Relaxed structures from a DFT study of these cases:
- an O vacancy with added H near the interface of SiO2 on the polar faces of Al0.25Ga0.75N
- an O vacancy near the interface of SiO2 on the polar faces of Al0.25Ga0.75N

They can include metastable forms and reference structures, such as a clean host or a free molecule. Learned potentials proposed many of the starting structures, and made any amorphous part.

A periodic cell (Al20Ga59H7N75O73Si33, charge -1), relaxed in r2SCAN:
267
Lattice="11.4786 0 0 -0.4415 11.4701 0 0.8757 -0.6175 24.9292" pbc="T T T"
N 8.487 7.201 0.489
N 2.284 8.859 0.47
N 4.619 11.083 0.609
N 9.394 4.179 0.703
N 3.283 5.739 0.745
N 0.149 6.464 0.733
N 5.411 7.953 0.704
N 6.232 4.918 0.767
N 1.874 0.447 0.907
N 10.367 1.155 0.948
N 7.218 1.926 0.888
N 1.025 3.418 0.873
N 10.744 9.587 0.868
N 7.779 10.349 0.86
N 4.127 2.723 0.98
Ga 10.283 7.735 1.245
Ga 4.082 9.321 1.229
Ga 3.743 0.872 1.326
Ga 8.023 5.434 1.262
Ga 1.909 7.057 1.286
Ga 7.212 8.537 1.312
Al 1.044 10.092 1.294
Ga 6.785 0.104 1.365
Ga 9.007 2.413 1.42
Ga 2.778 3.998 1.449
Ga 11.145 4.721 1.36
Al 5.01 6.197 1.393
Al 0.584 1.681 1.481
Ga 5.906 3.194 1.519
Al 9.478 10.878 1.454
N 10.27 7.745 3.229
N 4.103 9.249 3.239
N 1.099 10.007 3.217
N 6.773 0.11 3.319
N 3.726 0.878 3.306
N 0.622 1.669 3.345
N 11.166 4.712 3.307
N 8.032 5.474 3.257
N 5.003 6.242 3.296
N 1.969 7.037 3.277
N 7.156 8.507 3.268
N 9.442 10.819 3.328
N 8.971 2.428 3.367
N 5.908 3.229 3.432
N 2.804 4.02 3.383
Ga 1.948 0.351 3.893
Ga 10.322 1.147 3.949
Ga 9.388 4.233 3.94
Al 6.318 5 3.936
Al 3.259 5.772 3.926
Ga 0.16 6.506 3.89
Ga 8.512 7.247 3.907
Al 5.421 8.012 3.88
Al 2.38 8.785 3.899
Ga 10.782 9.525 3.878
Ga 7.659 10.295 3.93
Ga 4.572 11.042 3.934
Ga 7.208 1.895 3.984
Ga 4.12 2.676 3.963
Ga 1.028 3.459 3.969
N 1.942 0.361 5.841
N 6.327 4.996 5.833
N 3.235 5.778 5.829
N 5.416 8.049 5.794
N 2.407 8.762 5.827
N 10.78 9.535 5.827
N 10.322 1.133 5.883
N 7.193 1.858 5.919
N 4.116 2.67 5.903
N 0.998 3.465 5.899
N 9.444 4.236 5.888
N 0.188 6.473 5.866
N 8.526 7.269 5.863
N 7.626 10.33 5.889
N 4.602 11.028 5.902
Al 1.931 7.007 6.437
Al 6.768 0.107 6.502
Ga 3.703 0.86 6.499
Ga 0.622 1.641 6.493
Ga 8.984 2.417 6.473
Ga 5.9 3.207 6.504
Ga 2.785 3.981 6.477
Al 11.186 4.719 6.47
Ga 8.083 5.485 6.532
Ga 5.013 6.269 6.521
Ga 10.308 7.768 6.475
Ga 7.177 8.529 6.513
Al 4.143 9.276 6.472
Ga 1.061 10.053 6.479
Ga 9.435 10.8 6.466
N 1.939 6.982 8.336
N 6.768 0.123 8.397
N 0.661 1.592 8.435
N 8.985 2.4 8.391
N 2.819 3.937 8.412
N 11.192 4.689 8.354
N 10.287 7.795 8.42
N 4.184 9.249 8.387
N 1.078 10.114 8.445
N 9.448 10.783 8.401
N 3.682 0.903 8.453
N 5.873 3.243 8.456
N 8.043 5.462 8.483
N 5.066 6.263 8.515
N 7.138 8.501 8.477
Ga 10.319 1.116 8.993
Ga 7.215 1.924 9.043
Al 4.126 2.691 8.966
Ga 9.426 4.181 9.032
Ga 0.13 6.488 8.956
Ga 2.388 8.776 8.95
Ga 7.669 10.301 9.025
Al 1.972 0.387 9.081
Ga 1.039 3.407 9.055
Al 6.327 4.965 9.146
Ga 3.278 5.705 9.056
Ga 8.524 7.263 9.114
Ga 10.789 9.559 9.105
Ga 4.569 11.059 9.057
Al 5.428 8.025 9.174
N 4.101 2.739 10.8
N 10.313 1.128 10.892
N 9.446 4.112 10.941
N 0.165 6.513 10.873
N 2.373 8.7 10.886
N 7.709 10.304 10.939
N 2.014 0.408 11.03
N 7.265 1.927 10.99
N 1.001 3.32 10.998
N 3.209 5.735 11.042
N 8.546 7.264 11.049
N 4.549 11.032 11.038
N 6.328 4.937 11.098
N 10.843 9.598 11.102
Al 1.883 6.968 11.234
N 5.352 8.086 11.164
Ga 11.211 4.692 11.524
Ga 6.809 0.123 11.554
Ga 3.834 1.017 11.572
Al 0.56 1.548 11.585
Al 9.032 2.374 11.572
Ga 5.832 3.088 11.604
Ga 1.198 10.071 11.62
Ga 9.443 10.845 11.585
Ga 2.76 3.899 11.67
Ga 8.169 5.425 11.651
Ga 7.227 8.555 11.704
Al 3.957 9.35 11.696
Ga 4.992 6.218 11.818
Ga 10.338 7.756 11.761
O 5.07 1.917 13.036
O 2.704 9.779 13.135
O 11.712 0.937 13.191
H 2.808 3.769 13.184
O 11.421 5.21 13.244
O 6.981 -0.037 13.319
O 9.306 2.103 13.255
H 10.528 7.875 13.276
O 8.716 5.313 13.355
O 7.517 8.919 13.47
O 5.048 5.955 13.631
O 9.101 11.017 13.761
Si 10.297 1.067 13.984
Si 7.495 10.407 14.085
Si 10.105 5.262 14.165
O 3.337 7.661 14.487
Si 5.229 2.188 14.667
O 6.437 3.307 14.749
Si 3.081 9.244 14.692
Si 4.163 6.322 14.935
O 4.477 9.987 14.91
O 3.765 2.707 15.118
O 10.156 3.96 15.1
O 3.001 5.216 15.201
O 10.116 6.524 15.198
O 10.638 1.466 15.509
O 1.169 3.228 15.522
O 5.562 0.936 15.606
O 6.936 10.46 15.6
Si 2.693 3.726 15.76
O 7.733 5.568 15.843
Si 11.1 2.984 15.941
O 2.002 9.434 15.868
Si 7.137 4.038 16.038
Si 5.383 10.845 15.981
O 5.012 6.552 16.331
Si 8.915 6.654 16.26
O 8.615 8.254 16.439
O 11.019 9.402 16.501
O 8.201 3.048 16.735
O 5.895 4.22 17.07
Si 1.022 9.241 17.167
Si 9.556 9.354 17.211
O 2.879 3.73 17.337
O 4.823 10.356 17.397
O 8.887 10.813 17.366
O 10.716 3.241 17.496
Si 5.526 5.688 17.647
O 9.399 6.185 17.732
O 1.16 7.795 17.934
Si 9.181 3.024 18.042
O 1.309 10.421 18.242
O 6.991 0.328 18.308
O 6.85 6.195 18.484
Si 8.531 0.137 18.585
Si 3.061 4.469 18.74
O 4.315 5.509 18.691
O 9.888 8.901 18.737
O 9.2 1.604 18.765
Si 8.378 5.763 18.916
O 1.745 5.371 19.039
Si 5.158 10.877 18.962
O 8.623 4.161 19.075
O 4.745 0.844 19.229
Si 1.358 6.923 19.317
O 3.348 3.244 19.731
O 3.938 9.809 19.697
H 6.116 10.163 19.819
Si 1.126 10.931 19.787
O 8.458 10.756 19.946
O 2.253 0.899 20.046
Si 9.811 9.892 20.035
O 11.45 -0.489 20.085
Si 3.687 1.692 20.077
O 2.587 7.544 20.148
O 11.484 6.871 20.242
O 8.812 6.517 20.272
Si 3.051 9.001 20.71
O 1.662 9.855 20.872
Si 10.099 7.184 21.004
O 9.891 8.784 21.215
O 4.325 1.924 21.56
O 5.791 -0.226 22.109
O 3.568 8.686 22.255
O 10.058 6.523 22.527
Si 5.249 1.184 22.621
O 6.124 8.659 23.181
O 5.331 4.194 23.265
O 11.452 4.326 23.299
O 1.486 7.36 23.307
O 10.202 1.94 23.404
O 6.447 1.955 23.417
O 8.767 4.124 23.402
O 2.733 4.735 23.371
O 7.384 6.277 23.411
O 1.555 0.924 23.54
Ga 6.015 10.397 23.532
O 8.202 -0.531 23.589
O 4.67 6.623 23.558
Si 2.655 8.416 23.566
O 8.71 8.363 23.587
O 10.342 10.368 23.637
Ga 7.007 3.736 23.744
Ga 1.171 5.608 23.697
Si 8.942 6.777 23.669
O 1.972 9.9 23.741
O 4.142 0.661 23.783
Si 10.198 3.486 23.812
Ga 11.287 0.612 23.887
Si 4.189 5.096 23.868
Si 6.134 7.257 23.852
Si 8.864 9.887 24.012
Si 2.718 -0.02 24.074
H 8.049 1.281 24.791
H 1.931 2.785 24.777
H 11.567 9.061 24.776
H 5.098 2.148 24.895

A periodic cell (Al20Ga59H7N75O73Si33, charge -1), relaxed in r2SCAN:
267
Lattice="11.4786 0 0 -0.4415 11.4701 0 0.8757 -0.6175 24.9292" pbc="T T T"
N 2.3 8.833 0.441
N 8.497 7.168 0.475
N 4.626 11.054 0.582
N 9.403 4.149 0.687
N 6.24 4.889 0.745
N 3.294 5.713 0.722
N 0.159 6.441 0.701
N 5.424 7.923 0.682
N 1.034 3.389 0.846
N 10.757 9.557 0.838
N 7.788 10.308 0.828
N 1.877 0.407 0.866
N 10.375 1.125 0.922
N 7.226 1.896 0.864
N 4.134 2.695 0.955
Ga 8.031 5.402 1.245
Ga 10.291 7.707 1.224
Ga 4.096 9.292 1.209
Ga 6.797 0.073 1.337
Ga 3.745 0.843 1.297
Ga 11.154 4.695 1.334
Ga 1.919 7.03 1.261
Ga 7.224 8.503 1.296
Al 1.053 10.059 1.276
Ga 9.015 2.384 1.399
Ga 2.785 3.972 1.426
Al 5.02 6.168 1.374
Al 9.485 10.848 1.425
Al 0.592 1.65 1.451
Ga 5.913 3.165 1.497
N 8.035 5.453 3.237
N 10.274 7.725 3.206
N 7.16 8.486 3.249
N 4.108 9.228 3.215
N 1.103 9.986 3.194
N 6.777 0.089 3.291
N 3.728 0.857 3.277
N 0.628 1.648 3.315
N 8.976 2.407 3.344
N 11.171 4.694 3.281
N 5.008 6.222 3.275
N 1.973 7.018 3.251
N 9.445 10.797 3.3
N 5.912 3.209 3.409
N 2.808 4.002 3.359
Ga 1.952 0.332 3.872
Ga 10.326 1.126 3.924
Ga 4.123 2.657 3.94
Ga 1.031 3.439 3.943
Ga 9.392 4.214 3.918
Al 6.321 4.981 3.917
Al 3.263 5.754 3.904
Ga 0.164 6.487 3.869
Ga 8.516 7.226 3.888
Al 5.425 7.993 3.862
Al 2.384 8.766 3.878
Ga 10.784 9.506 3.858
Ga 7.663 10.276 3.91
Ga 4.575 11.024 3.911
Ga 7.211 1.875 3.962
N 1.939 0.35 5.817
N 6.325 4.985 5.812
N 3.234 5.77 5.806
N 0.187 6.464 5.843
N 8.524 7.258 5.842
N 5.415 8.038 5.776
N 2.406 8.752 5.804
N 10.779 9.525 5.806
N 10.321 1.123 5.857
N 7.192 1.848 5.897
N 4.115 2.661 5.879
N 0.995 3.455 5.873
N 9.442 4.226 5.866
N 7.624 10.319 5.867
N 4.6 11.018 5.879
Al 11.184 4.71 6.447
Al 1.929 6.998 6.417
Ga 9.433 10.792 6.445
Al 6.766 0.098 6.482
Ga 3.701 0.852 6.476
Ga 0.618 1.633 6.471
Ga 8.982 2.408 6.452
Ga 5.899 3.199 6.486
Ga 2.782 3.972 6.452
Ga 8.08 5.476 6.515
Ga 5.011 6.259 6.505
Ga 10.304 7.757 6.455
Ga 7.176 8.518 6.497
Al 4.141 9.266 6.453
Ga 1.059 10.044 6.459
N 11.186 4.689 8.328
N 1.933 6.984 8.314
N 6.761 0.123 8.376
N 3.674 0.904 8.427
N 0.653 1.593 8.412
N 8.978 2.399 8.369
N 5.867 3.245 8.438
N 2.812 3.939 8.384
N 10.277 7.793 8.399
N 4.177 9.246 8.368
N 1.071 10.113 8.426
N 9.44 10.785 8.377
N 8.035 5.461 8.466
N 5.061 6.263 8.5
N 7.133 8.497 8.461
Al 4.117 2.695 8.941
Ga 0.123 6.487 8.935
Ga 2.382 8.774 8.934
Ga 10.311 1.117 8.976
Ga 7.207 1.926 9.025
Ga 1.032 3.411 9.033
Ga 9.42 4.182 9.012
Ga 3.269 5.706 9.037
Ga 7.663 10.299 9.004
Ga 4.559 11.061 9.034
Al 1.964 0.391 9.055
Al 6.321 4.967 9.142
Ga 8.517 7.258 9.106
Ga 10.776 9.559 9.081
Al 5.422 8.025 9.161
N 4.085 2.753 10.771
N 0.151 6.522 10.848
N 10.302 1.139 10.874
N 9.438 4.122 10.915
N 2.361 8.708 10.877
N 7.7 10.309 10.916
N 1.999 0.418 11.006
N 7.251 1.936 10.974
N 0.992 3.334 10.972
N 3.196 5.746 11.016
N 8.538 7.263 11.045
N 4.531 11.044 11.008
N 6.317 4.951 11.104
N 10.824 9.608 11.074
Al 1.866 6.973 11.221
N 5.344 8.096 11.153
Ga 6.793 0.128 11.513
Ga 3.819 1.032 11.549
Ga 11.199 4.701 11.514
Al 0.549 1.568 11.563
Al 9.022 2.391 11.554
Ga 5.813 3.099 11.59
Ga 1.175 10.082 11.564
Ga 9.431 10.861 11.574
Ga 2.746 3.913 11.654
Ga 8.171 5.424 11.668
Ga 10.332 7.762 11.746
Ga 7.222 8.56 11.69
Al 3.95 9.363 11.685
Ga 4.966 6.23 11.819
O 5.01 1.939 13.008
O 2.757 9.777 13.138
O 11.713 1 13.18
O 9.297 2.153 13.239
H 2.792 3.806 13.17
O 11.444 5.233 13.222
O 6.928 -0.069 13.279
H 10.538 7.897 13.257
O 8.759 5.248 13.354
O 7.541 8.933 13.455
O 4.921 6.017 13.634
O 9.094 11.065 13.682
Si 10.297 1.127 13.971
Si 7.514 10.433 14.033
Si 10.148 5.253 14.184
Si 5.143 2.28 14.627
O 3.226 7.679 14.618
O 6.287 3.456 14.664
Si 3.042 9.274 14.716
Si 4.079 6.33 14.983
O 4.449 9.985 15.012
O 3.649 2.685 15.105
O 10.275 3.999 15.151
O 10.115 6.568 15.158
O 2.94 5.195 15.274
O 5.58 1.022 15.53
O 10.592 1.442 15.508
O 6.974 10.539 15.558
O 7.711 5.664 15.784
O 1.903 9.565 15.828
O 1.109 3.186 15.877
Si 2.638 3.704 15.873
Si 7.125 4.109 15.941
Si 5.423 10.946 15.889
Si 10.965 2.937 16.136
O 4.986 6.597 16.335
Si 8.941 6.659 16.259
O 8.214 3.098 16.482
O 8.661 8.259 16.523
O 10.931 9.657 16.665
O 5.941 4.297 17.044
Si 0.979 9.393 17.172
O 3.097 3.728 17.403
Si 9.492 9.355 17.393
O 5.018 10.636 17.408
O 10.384 3.024 17.613
Si 5.621 5.766 17.629
O 9.464 6.135 17.695
O 8.579 10.643 17.732
O 1.108 7.925 17.903
Si 8.692 2.778 18.128
O 1.462 10.526 18.25
H 7.266 2.316 18.35
O 6.946 6.303 18.435
Si 3.201 4.588 18.743
O 4.458 5.609 18.739
O 1.897 5.529 18.911
Si 8.441 5.728 18.89
O 9.979 8.853 18.868
Si 5.469 -0.437 18.975
O 9.216 1.434 19.034
Si 8.563 -0.011 19.097
O 8.531 4.153 19.093
O 4.54 0.884 19.175
Si 1.418 7.033 19.25
O 6.977 -0.085 19.34
Si 1.714 -0.373 19.77
O 3.421 3.436 19.845
O 4.492 9.714 19.797
O 2.13 1.176 19.97
O 2.618 7.805 20.018
Si 3.611 1.855 20.096
O 8.932 6.497 20.244
Si 10.035 9.764 20.221
O 11.231 10.845 20.216
O 11.627 6.778 20.25
O 8.692 10.613 20.377
Si 3.298 9.101 20.706
O 2.191 10.273 20.82
Si 10.233 7.051 21.021
O 10.201 8.637 21.348
O 4.327 1.899 21.546
O 5.782 -0.265 22.091
O 3.657 8.65 22.242
O 10.112 6.394 22.547
Si 5.254 1.153 22.605
O 5.349 4.162 23.246
O 1.554 7.309 23.243
O 6.169 8.626 23.159
O 11.503 4.242 23.297
O 2.757 4.7 23.345
O 6.459 1.919 23.386
O 10.19 1.898 23.395
O 8.787 4.093 23.391
O 7.408 6.241 23.392
O 1.559 0.878 23.498
O 4.694 6.594 23.534
O 8.763 8.313 23.538
Si 2.701 8.377 23.537
Ga 6.027 10.363 23.516
O 8.213 -0.573 23.569
Si 8.973 6.724 23.65
O 10.352 10.338 23.614
Ga 7.027 3.704 23.718
Ga 1.189 5.567 23.668
O 2.005 9.858 23.67
O 4.145 0.64 23.759
Si 10.214 3.446 23.796
Si 4.209 5.066 23.847
Si 6.161 7.223 23.832
Ga 11.29 0.582 23.863
Si 2.724 -0.061 24.033
Si 8.877 9.84 23.98
H 1.939 2.764 24.749
H 11.579 9.032 24.746
H 8.063 1.255 24.767
H 5.104 2.127 24.871

A periodic cell (Al20Ga59H7N75O73Si33, charge -1), relaxed in r2SCAN:
267
Lattice="11.4786 0 0 -0.4415 11.4701 0 0.8757 -0.6175 24.9292" pbc="T T T"
N 2.292 8.845 0.448
N 8.496 7.184 0.481
N 4.618 11.075 0.596
N 9.401 4.162 0.699
N 0.154 6.453 0.724
N 5.421 7.933 0.706
N 1.9 0.435 0.835
N 6.24 4.897 0.757
N 3.288 5.724 0.751
N 10.761 9.579 0.845
N 7.783 10.325 0.845
N 10.372 1.139 0.935
N 7.225 1.908 0.874
N 4.133 2.698 0.946
N 1.033 3.405 0.852
Ga 10.292 7.725 1.231
Ga 4.09 9.306 1.21
Ga 6.792 0.087 1.347
Ga 3.747 0.856 1.318
Ga 11.153 4.706 1.345
Ga 8.027 5.415 1.251
Ga 1.914 7.041 1.274
Ga 7.22 8.517 1.306
Al 1.06 10.087 1.27
Al 0.6 1.66 1.44
Ga 9.013 2.397 1.409
Ga 2.787 3.976 1.431
Al 5.019 6.175 1.385
Al 9.484 10.862 1.432
Ga 5.907 3.174 1.499
N 10.275 7.733 3.219
N 4.108 9.235 3.227
N 1.106 9.999 3.197
N 6.778 0.095 3.306
N 3.729 0.864 3.294
N 0.632 1.651 3.314
N 11.172 4.697 3.296
N 8.038 5.459 3.251
N 5.009 6.225 3.291
N 1.973 7.025 3.269
N 7.163 8.491 3.263
N 9.447 10.803 3.311
N 8.976 2.413 3.358
N 5.911 3.212 3.417
N 2.811 4.003 3.369
Ga 1.952 0.339 3.881
Ga 10.33 1.132 3.928
Ga 9.393 4.219 3.93
Al 6.322 4.983 3.925
Al 3.263 5.757 3.913
Ga 0.165 6.492 3.878
Ga 8.518 7.232 3.899
Al 5.426 7.996 3.869
Al 2.384 8.773 3.885
Ga 10.787 9.513 3.863
Ga 7.665 10.281 3.918
Ga 4.577 11.027 3.921
Ga 7.212 1.88 3.971
Ga 4.125 2.662 3.953
Ga 1.034 3.441 3.95
N 1.942 0.35 5.83
N 6.33 4.981 5.825
N 3.236 5.764 5.82
N 5.419 8.035 5.787
N 2.408 8.75 5.817
N 10.782 9.521 5.817
N 10.326 1.121 5.868
N 7.195 1.846 5.911
N 4.119 2.658 5.895
N 0.999 3.452 5.886
N 9.446 4.223 5.882
N 0.189 6.46 5.858
N 8.529 7.254 5.858
N 7.628 10.317 5.881
N 4.604 11.016 5.892
Al 1.931 6.992 6.427
Al 6.77 0.095 6.491
Ga 3.704 0.849 6.487
Ga 0.622 1.631 6.483
Ga 8.986 2.404 6.464
Ga 5.902 3.195 6.499
Ga 2.785 3.967 6.467
Al 11.188 4.706 6.461
Ga 8.084 5.471 6.527
Ga 5.015 6.255 6.511
Ga 10.31 7.753 6.468
Ga 7.18 8.514 6.505
Al 4.146 9.263 6.46
Ga 1.062 10.041 6.466
Ga 9.438 10.789 6.453
N 11.191 4.677 8.348
N 1.936 6.968 8.33
N 6.769 0.115 8.389
N 3.679 0.894 8.442
N 0.658 1.584 8.429
N 8.983 2.389 8.386
N 2.818 3.925 8.405
N 10.287 7.779 8.42
N 4.186 9.237 8.377
N 1.076 10.104 8.436
N 9.449 10.774 8.392
N 5.871 3.234 8.455
N 8.04 5.449 8.482
N 5.066 6.251 8.511
N 7.141 8.486 8.474
Ga 2.387 8.764 8.932
Ga 10.317 1.107 8.989
Ga 7.213 1.917 9.039
Al 4.124 2.681 8.962
Ga 9.424 4.172 9.029
Ga 3.279 5.692 9.05
Ga 0.129 6.471 8.959
Ga 7.669 10.288 9.01
Ga 4.567 11.052 9.04
Al 1.969 0.379 9.067
Ga 1.038 3.4 9.051
Ga 8.524 7.245 9.118
Ga 10.786 9.546 9.092
Al 6.324 4.955 9.153
Al 5.429 8.011 9.166
N 4.094 2.73 10.798
N 10.309 1.123 10.893
N 9.441 4.107 10.937
N 0.166 6.493 10.885
N 2.371 8.69 10.868
N 7.707 10.292 10.925
N 2.005 0.4 11.019
N 7.258 1.921 10.994
N 0.999 3.317 10.996
N 3.21 5.725 11.036
N 4.543 11.03 11.021
N 6.318 4.931 11.117
N 8.547 7.242 11.06
N 10.838 9.585 11.092
Al 1.886 6.959 11.222
N 5.352 8.076 11.163
Ga 6.804 0.111 11.527
Ga 11.202 4.676 11.542
Ga 3.823 1.009 11.567
Al 0.56 1.548 11.579
Al 9.028 2.375 11.572
Ga 5.818 3.078 11.615
Ga 1.194 10.061 11.586
Ga 9.442 10.837 11.569
Ga 2.756 3.893 11.677
Ga 8.166 5.405 11.678
Ga 7.229 8.542 11.695
Al 3.959 9.345 11.671
Ga 4.978 6.21 11.84
Ga 10.342 7.745 11.762
O 5.016 1.925 13.059
O 2.727 9.781 13.103
O 11.726 0.978 13.201
H 2.804 3.782 13.194
O 6.959 -0.063 13.295
O 9.317 2.141 13.261
O 11.37 5.134 13.283
H 10.544 7.856 13.276
O 8.682 5.21 13.391
O 7.55 8.917 13.457
O 4.967 5.979 13.662
O 9.105 11.042 13.718
Si 10.304 1.094 13.977
Si 7.518 10.412 14.045
Si 10.066 5.215 14.219
O 3.216 7.64 14.518
Si 5.153 2.209 14.69
Si 3.036 9.237 14.66
O 6.328 3.363 14.766
O 4.462 9.922 14.926
Si 4.079 6.321 14.977
O 3.687 2.668 15.197
O 10.057 6.543 15.181
O 10.149 3.992 15.261
O 2.962 5.176 15.28
O 10.598 1.445 15.519
O 5.553 0.926 15.581
O 6.963 10.481 15.566
O 1.119 3.204 15.771
O 7.682 5.635 15.848
O 1.907 9.518 15.766
Si 2.664 3.706 15.921
Si 5.397 10.832 15.901
Si 7.038 4.122 16.038
Si 11.028 2.933 16.078
Si 8.895 6.686 16.285
O 4.929 6.631 16.36
O 8.665 8.298 16.523
O 10.961 9.691 16.601
O 8.061 3.085 16.732
O 5.814 4.323 17.075
Si 1.005 9.41 17.132
Si 9.528 9.426 17.336
O 4.984 10.399 17.379
O 2.954 3.742 17.476
O 10.517 3.018 17.624
O 8.693 10.791 17.61
Si 5.457 5.779 17.69
O 9.37 6.169 17.743
O 1.053 7.955 17.878
Si 8.946 2.981 18.095
O 1.561 10.532 18.155
O 6.817 6.282 18.482
O 8.639 1.6 18.848
H 4.679 2.499 18.758
O 1.698 5.547 18.828
O 4.287 5.616 18.768
O 9.954 8.96 18.833
Si 3.007 4.581 18.86
Si 8.326 5.801 18.931
Si 8.508 0.001 18.97
Si 5.02 10.683 18.995
O 8.49 4.188 19.098
Si 1.294 7.044 19.225
O 7.013 -0.445 19.253
O 4.48 0.36 19.401
Si 1.93 -0.333 19.686
O 2.281 1.224 19.801
Si 3.822 1.966 19.839
O 4.596 9.291 19.773
O 3.075 3.553 20.059
O 2.491 7.708 20.071
O 11.426 10.84 20.148
O 11.467 6.853 20.191
Si 10.129 9.906 20.16
O 8.797 6.573 20.271
O 8.893 10.928 20.256
Si 3.308 8.955 20.696
O 2.316 10.224 20.747
Si 10.123 7.164 21.011
O 4.576 2.019 21.333
O 10.084 8.761 21.299
O 5.773 -0.275 22.076
O 3.636 8.543 22.248
Si 5.283 1.202 22.483
O 10.062 6.468 22.515
O 6.135 8.654 23.211
O 6.502 1.904 23.345
O 5.324 4.126 23.305
O 11.464 4.304 23.303
O 1.48 7.358 23.298
O 10.188 1.926 23.4
O 8.775 4.119 23.403
O 2.738 4.729 23.387
O 7.394 6.261 23.403
O 1.535 0.903 23.511
Si 2.676 8.389 23.544
Ga 6.008 10.406 23.522
O 8.204 -0.553 23.579
O 4.113 0.761 23.635
O 4.704 6.579 23.558
O 8.735 8.336 23.56
O 2.054 9.902 23.638
O 10.341 10.353 23.632
Ga 7.018 3.677 23.719
Ga 1.176 5.598 23.684
Si 8.952 6.747 23.659
Si 10.204 3.472 23.807
Ga 11.278 0.599 23.873
Si 4.2 5.064 23.874
Si 6.15 7.238 23.854
Si 2.749 -0.007 23.986
Si 8.864 9.861 23.996
H 8.057 1.263 24.777
H 1.941 2.785 24.755
H 11.577 9.045 24.752
H 5.082 2.108 24.857
